Simulation summary

compound, space group, case, functional, surface energy [J/m2]
Nb4CN2, I4/mmm, "(100) surface, 11.1 Å film", PBE, 1.59